- NaPO3NH3 [P63]: r²SCAN percent a-axis strain at 1% volumetric strain 0.17, relative change in cell parameter c (%) for a relative volume change of 1% 0.66
- Sr3MgSb2O9 [No. 164]: r²SCAN percent a-axis strain at 1% volumetric strain 0.34, relative change in cell parameter c (%) for a relative volume change of 1% 0.32
- Pt2Ge3 (platinum germanide) [No. 62]: r²SCAN percent a-axis strain at 1% volumetric strain 0.21, percentage b-axis strain at 1% volumetric strain 0.61, relative change in cell parameter c (%) for a relative volume change of 1% 0.18
- Sn7Te10 (tin telluride) [No. 166]: r2SCAN+rVV10 percent a-axis strain at 1% volumetric strain 0.15, relative change in cell parameter c (%) for a relative volume change of 1% 0.69
- Cu3AsS4 [No. 31]: r²SCAN percent a-axis strain at 1% volumetric strain 0.37, percentage b-axis strain at 1% volumetric strain 0.34, relative change in cell parameter c (%) for a relative volume change of 1% 0.29
- CaGa [Cmcm]: r²SCAN percent a-axis strain at 1% volumetric strain 0.68, percentage b-axis strain at 1% volumetric strain 0.19, relative change in cell parameter c (%) for a relative volume change of 1% 0.13
- Er3BeCrS7 (erbium beryllium chromium sulfide) [No. 173]: r²SCAN percent a-axis strain at 1% volumetric strain 0.40, relative change in cell parameter c (%) for a relative volume change of 1% 0.20
- Th(SO4)(OH)2 [Pnma]: r²SCAN percent a-axis strain at 1% volumetric strain 0.53, percentage b-axis strain at 1% volumetric strain 0.02, relative change in cell parameter c (%) for a relative volume change of 1% 0.45
- Ba3Fe3NbSi2O14 [No. 150]: r2SCAN+U percent a-axis strain at 1% volumetric strain 0.39, relative change in cell parameter c (%) for a relative volume change of 1% 0.22
- Cr3SnN (chromium tin nitride) [No. 115]: r²SCAN percent a-axis strain at 1% volumetric strain 0.36, relative change in cell parameter c (%) for a relative volume change of 1% 0.28
- Sr2RuO5 (strontium ruthenium oxide) [No. 62]: r²SCAN (remark: In frozen waves, with the same functional and other k-points, the mode nearest to the one at 182i cm⁻¹ lies at 164i, so that frequency is doubtful) percent a-axis strain at 1% volumetric strain 0.41, percentage b-axis strain at 1% volumetric strain 0.32, relative change in cell parameter c (%) for a relative volume change of 1% 0.26
- CaFe3O(PO4)3 [No. 11]: r2SCAN+U percent a-axis strain at 1% volumetric strain 0.54, percentage b-axis strain at 1% volumetric strain 0.18, relative change in cell parameter c (%) for a relative volume change of 1% 0.27
- alpha-aluminum trifluoride: r²SCAN percent a-axis strain at 1% volumetric strain 0.49, relative change in cell parameter c (%) for a relative volume change of 1% 0.02
- yttrium hypocarbide electride [No. 166]: r2SCAN+rVV10 percent a-axis strain at 1% volumetric strain 0.27, relative change in cell parameter c (%) for a relative volume change of 1% 0.46
- BaMg4Si3 (barium magnesium silicide) [No. 123]: r²SCAN percent a-axis strain at 1% volumetric strain 0.33, relative change in cell parameter c (%) for a relative volume change of 1% 0.35
- orthorhombic perovskite calcium ruthenium trioxide: r²SCAN percent a-axis strain at 1% volumetric strain 0.26, percentage b-axis strain at 1% volumetric strain 0.33, relative change in cell parameter c (%) for a relative volume change of 1% 0.41